First-principles data

Calculations on BeNa2GeO4 (space group I-4) with r²SCAN yield a density of 3.578 g/cm³, a mean distance to the nearest neighbour of 1.834 Å, a lattice constant a of 4.978 Å, a lattice constant c of 7.178 Å and a mean distance from the Na site to its 4 nearest neighbours of 2.323 Å.